Calculated properties

1. Ca2CuO2Br2, neutral Ca vacancy in a sheet, 28-atom cell: PBEsol (remark: doubtful) electron work function 6.34 eV
2. CuAu-type BiNa, (101)-oriented surface, 16.9 Å film: r2SCAN+rVV10 electron work function 3.60 eV